When the reaction Ru(C2H5)Cp(CO)2* + O* → Ru(C2H4)Cp(CO)2* + OH* on Ru(10-15) is calculated with rev-vdW-DF2 (remark: this method puts whole depositions too far uphill), the ΔE<sub>rxn</sub> (species adsorbed separately) is -1.14 eV.

When H scission step BHOC(CH<sub>3</sub>)(CHC(CH<sub>3</sub>)(O))* → BOC(CH<sub>3</sub>)(CHC(CH<sub>3</sub>)(O))* + H* on the (321) facet of Mo is calculated with rev-vdW-DF2 (remark: not checked against measurements), the ΔE<sub>rxn</sub> (species adsorbed separately) is -0.21 eV.

When the reaction MoF6 → MoF6* (between the inhibitors) at a full inhibitor layer of bis(dimethylamino)dimethylsilane (bound by SiMe2(NMe2)2 → SiC4H12N* + C2H6N*; 1.1 per nm²), less one molecule per cell, on clean TiN(100) surface (in-plane cell area 1.78 nm²) is calculated with optB88-vdW//r2SCAN+rVV10 (remark: not checked against measurements), the final-state energy with products adsorbed, relative to reactants at infinite separation is -4.77 eV.

We ran HSE06-D3(BJ)//r2SCAN+rVV10 on the reaction GeCl2(g) → GeCl2* (addition to dangling bonds; the Ge atom bridges the two sites) at neighbouring atoms of two dimers in one row (bare Si and bare Si) on clean Si(001)-2×1 (2.36 nm² cell) (remark: not checked against measurements; a state with two lone dangling bonds may have a lower, spin-polarized form) and found that its overall reaction energy, from the separated reactants to the product is -2.05 eV.

When the reaction PH2(tBu) → C4H10P* + H* (by P-H scission, with the H going to the surface's O; PH2(tBu) = (tert-butyl)phosphine) on amorphous HfO2 with 6.7 OH per nm² (1.19 nm² cell) is calculated with ωB97M-V//r2SCAN+rVV10 (remark: not checked against measurements; one patch of a glass that a learned potential made; other bonds change too), the energy change from isolated reactants to adsorbed products, surface annealed is -0.21 eV.

We ran rev-vdW-DF2 on C<sub>2</sub>H<sub>4</sub>* dissociation to 2 CH<sub>2</sub>* on Ir(111) (remark: not checked against measurements) and found that its ΔE<sub>rxn</sub> (species adsorbed separately) is 0.34 eV.

When the surface reaction CHCHCHCCHC(ads) + O(ads) → CCHCHCCHC(ads) + OH(ads) on Rh(111) is calculated with optB88-vdW//rev-vdW-DF2 (remark: not checked against measurements), the ΔE<sub>rxn</sub> (species adsorbed separately) is 0.03 eV.

When the reaction Ru(acac)2(CO)2 → Ru(acac)2(CO)* + CO (Ru(acac)2(CO)2 = bis(acetylacetonato)dicarbonylruthenium) at a full inhibitor layer of (dimethylamino)trimethylsilane (bound by SiMe3(NMe2) + H* → SiC3H9* + C2H7N; 2.8 per nm²), less one molecule per cell, on amorphous SiO<sub>2</sub> film surface with an areal OH density of 4.1/nm² (in-plane cell area 1.45 nm²) is calculated with r2SCAN+rVV10 (remark: not checked against measurements; one patch of a glass that a learned potential made; the slab has a lower form), the final-state energy with products adsorbed, relative to reactants at infinite separation is 0.85 eV and the reaction energy including product desorption, relative to the separated reactants is 1.02 eV.

When loss of one H atom from adsorbed Si<sub>3</sub>H<sub>8</sub> to the surface, forming SiH<sub>3</sub>SiHSiH<sub>3</sub>* and H*, on Si-terminated TiSi<sub>2</sub> (C54) (111) is calculated with optB88-vdW//rev-vdW-DF2 (remark: not checked against measurements), the ΔE<sub>rxn</sub> (species adsorbed separately) is -0.44 eV.

When the surface reaction N(CH<sub>3</sub>)<sub>2</sub>(ads) + O(ads) → CH<sub>3</sub>NCH<sub>2</sub>(ads) + OH(ads) on W(110) is calculated with rev-vdW-DF2 (remark: not checked against measurements), the ΔE<sub>rxn</sub> (species adsorbed separately) is 0.35 eV.

When the Al(CH3)2 + RhCl3 → Al(CH3)2Cl + RhCl2 reaction with all species adsorbed on Al/Rh-terminated RhAl(110) is calculated with rev-vdW-DF2 (remark: this method puts whole depositions too far uphill), the ΔE<sub>rxn</sub> (species adsorbed separately) is -1.01 eV.

We ran optB88-vdW//rev-vdW-DF2 on dissociation of adsorbed PH<sub>2</sub> into PH* and H* on Si-terminated t-MoSi<sub>2</sub>(112) (tetragonal) (remark: not checked against measurements) and found that its ΔE<sub>rxn</sub> (species adsorbed separately) is -0.43 eV.

When surface decomposition of CH<sub>2</sub>N* to CH<sub>2</sub>* + N* on the Si termination of Mo<sub>3</sub>Si(110) is calculated with optB88-vdW//rev-vdW-DF2 (remark: not checked against measurements), the ΔE<sub>rxn</sub> (species adsorbed separately) is 0.35 eV.

When the reaction of adsorbed Ta(CH<sub>3</sub>)(NH)Cl<sub>2</sub> with adsorbed H to form adsorbed Ta(NH)Cl<sub>2</sub> and CH<sub>4</sub> on the N-terminated (10-11) surface of ε-TaN is calculated with rev-vdW-DF2 (remark: this method puts whole depositions too far uphill), the ΔE<sub>rxn</sub> (species adsorbed separately) is 0.28 eV.

When the reaction Al(C2H5)2(Cp)* → Al(C2H5)(Cp)* + C2H5* on Al/Co-terminated CoAl(110) is calculated with RPBE//rev-vdW-DF2 (remark: this method puts whole depositions too far uphill), the ΔE<sub>rxn</sub> (species adsorbed separately) is -0.37 eV.